Crystal & Space group & System & Method & Remark & Formation energy [eV] \\
\hline
Sc3Ir2Cu & Cmmm & neutral Sc vacancy (14-fold site), 24-atom cell, from the pure elements & DFT-HSE06 & doubtful: it includes the strain energy of another functional's geometry & 3.96 \\
In$_3$Al$_2$AsSb$_4$ & C2 & neutral vacant indium site (Vac$_\text{In}$) (next to 4 Sb), 30-atom supercell, referenced to the pure elements & DFT (LDA) & doubtful: it includes the strain energy of another functional's geometry & 2.87 \\
Zn$_8$S$_4$Se$_3$Te & Pmm2 & neutral vacant zinc site (Vac$_\text{Zn}$) (site 5 of 5), 32-atom supercell, referenced to the pure elements & DFT-PBEsol & - & 3.41 \\
H$_2$Ti$_6$O$_{13}$ & C2/m & neutral vacant oxygen site (Vac$_\text{O}$) (site 4 of 7), 42-atom supercell, referenced to the pure elements & DFT-HSE06 & doubtful: the cell isn't fully relaxed & 5.07 \\
lutetium titanate & C2/m & neutral vacant titanium site (Vac$_\text{Ti}$), 33-atom supercell, referenced to the pure elements & SevenNet-l3i5+D3(BJ) (machine-learned potential) & - & 15.85 \\
Fr$_2$LiInCl$_6$ & Fm$\bar{3}$m & neutral lithium interstitial (Li$_\text{i}$), 30-atom supercell, referenced to the pure elements & DFT-HSE06 & doubtful: it includes the strain energy of another functional's geometry & -0.07 \\
Sc2Br2Cl & C2/m & neutral Sc interstitial, 30-atom cell, from the pure elements & r2SCAN+D3(BJ) & - & 0.96 \\
MnRh$_5$Cu$_2$ & I4/mmm & neutral antisite rhodium on the manganese sublattice (Rh$_\text{Mn}$), 32-atom supercell, referenced to the pure elements & DFT-PBEsol & doubtful: it relaxed to a cell whose proportions differ from the given one's by over 8% & 0.48 \\
La$_2$Ag$_3$Zn$_4$In & P$\bar{4}$m2 & neutral antisite lanthanum on the silver sublattice (La$_\text{Ag}$) (4-fold site), 30-atom supercell, referenced to the pure elements & DFT-PBEsol & - & 0.80 \\
YPdSn & P31m & neutral antisite palladium on the yttrium sublattice (Pd$_\text{Y}$), 27-atom supercell, referenced to the pure elements & DFT-HSE06 & doubtful: it includes the strain energy of another functional's geometry & 2.55 \\
NiNb$_2$S$_6$ & C2/m & neutral niobium interstitial (Nb$_\text{i}$), 27-atom supercell, referenced to the pure elements & DFT-r2SCAN & doubtful: it includes the strain energy of another functional's geometry & -1.00 \\
Ta$_2$PdSe$_6$ & C2/m & neutral vacant selenium site (Vac$_\text{Se}$) (site 2 of 3), 27-atom supercell, referenced to the pure elements & r2SCAN+SOC & doubtful: it includes the strain energy of another functional's geometry & 2.17 \\
SrAg$_4$ & I4/mmm & neutral vacant silver site (Vac$_\text{Ag}$) (5-fold site), silver-rich, 25 atoms/cell & DFT-r2SCAN & - & 0.57 \\
NaAgCl$_6$ & P$\bar{1}$ & neutral sodium interstitial (Na$_\text{i}$), 32-atom supercell, referenced to the pure elements & r2SCAN+D3(BJ) & doubtful: it includes the strain energy of another functional's geometry & -3.66 \\
CaYSeS & R3m & neutral Ca-on-Y antisite, 28-atom cell, from the pure elements & r2SCAN+D3(BJ)-ATM+SOC & doubtful: it includes the strain energy of another functional's geometry & -0.44 \\
La8Sb5Te & I-4 & neutral Sb vacancy (site 1 of 2), 28-atom cell, from the pure elements & PET-OMAD-S (machine-learned potential) & - & 2.72 \\
TaSe$_4$ & C2/c & neutral antisite selenium on the tantalum sublattice (Se$_\text{Ta}$), selenium-rich, 30 atoms/cell & DFT-PBEsol & - & 2.00 \\
MgHg$_2$Zn$_5$S$_8$ & P3m1 & neutral vacant mercury site (Vac$_\text{Hg}$) (site 1 of 2), 48-atom supercell, referenced to the pure elements & PET-MAD-S 1.6+D3(BJ) (machine-learned potential) & - & 2.13 \\
IrRh$_7$ & Fm$\bar{3}$m & neutral vacant rhodium site (Vac$_\text{Rh}$) (next to 2 Ir and 10 Rh), rhodium-rich, 32 atoms/cell & MACE-MPA-0 (machine-learned potential) & - & 1.94 \\
LaIr3Ni2 & P6/mmm & neutral Ir-on-Ni antisite, 36-atom cell, from the pure elements & DFT-PBEsol & - & 0.51 \\
ordered Ge$_{0.2}$Si$_{0.8}$O$_2$ & F222 & neutral vacant oxygen site (Vac$_\text{O}$) (site 1 of 3), 30-atom supercell, referenced to the pure elements & optB88-vdW & doubtful: it includes the strain energy of another functional's geometry & 3.99 \\
BaFeRhP$_2$ & I$\bar{4}$m2 & neutral vacant barium site (Vac$_\text{Ba}$), 25-atom supercell, referenced to the pure elements & mBEEF & doubtful: it includes the strain energy of another functional's geometry & 2.33 \\
HfNbMo$_2$N$_4$ & P3m1 & neutral antisite niobium on the hafnium sublattice (Nb$_\text{Hf}$), 32-atom supercell, referenced to the pure elements & DFT-HSE06 & doubtful: it includes the strain energy of another functional's geometry & 0.44 \\
SrBi$_2$SnO$_6$ & R3 & neutral oxygen interstitial (O$_\text{i}$), 30-atom supercell, referenced to the pure elements & DFT-HSE06 & doubtful: it includes the strain energy of another functional's geometry & 0.90 \\
InAl3As3Sb & P3m1 & neutral As-on-Sb antisite, 32-atom cell, from the pure elements & DFT-PBEsol & - & -0.68 \\
In$_4$GaAl$_2$As$_7$ & R3m & neutral antisite aluminum on the indium sublattice (Al$_\text{In}$) (site 4 of 4), 42-atom supercell, referenced to the pure elements & DFT (LDA) & doubtful: it includes the strain energy of another functional's geometry & -0.52 \\
MgY$_3$Pd$_2$CuAl$_2$ & Amm2 & neutral antisite copper on the palladium sublattice (Cu$_\text{Pd}$), 36-atom supercell, referenced to the pure elements & PET-OMat-S (machine-learned potential) & - & 1.36 \\
Ti$_2$FeCoSb$_2$ & R3m & neutral antisite antimony on the cobalt sublattice (Sb$_\text{Co}$), 24-atom supercell, referenced to the pure elements & SevenNet-0 (machine-learned potential) & - & 3.42 \\
PtGaSi & P4/nmm & neutral Pt-on-Si antisite, 24-atom cell, from the pure elements & DFT-PBEsol & - & 1.17 \\
Sr3Au2Sn2 & C2/m & neutral Sn vacancy, 28-atom cell, from the pure elements & rev-vdW-DF2 & doubtful: it includes the strain energy of another functional's geometry & 1.42 \\
Hf$_3$RhCu$_2$Al$_3$ & P31m & neutral antisite aluminum on the copper sublattice (Al$_\text{Cu}$), 54-atom supercell, referenced to the pure elements & r2SCAN-L & doubtful: it includes the strain energy of another functional's geometry & -0.44 \\
In$_3$GaAl$_2$Sb$_6$ & P2 & neutral vacant indium site (Vac$_\text{In}$) (site 2 of 2), 24-atom supercell, referenced to the pure elements & DFT-r2SCAN & - & 2.74 \\